Computed values

1. transformation of HCl plus GeF3(OSiH3) into SiH3(OH) plus GeF3Cl under aqueous conditions, undissociated molecules at 1 mol/L in pure water, no explicit solvent: PBE0-D3(BJ)/SMD//B3LYP-D4 (remark: checked against only a few measurements) Gibbs energy of reaction at 25 °C -21.0 kJ/mol
2. aqueous-phase reaction of Y(OH)2(OYF(OH)(H2O))(H2O) with HF to give YF2(OH)(H2O) and Y(OH)3(H2O), undissociated molecules at 1 mol/L in pure water, no explicit solvent: LC-ωPBE-D3(BJ)/SMD//B3LYP-D4 (remark: checked against only a few measurements; the continuum hydrates HF too weakly) Gibbs energy of reaction at 25 °C -32.0 kJ/mol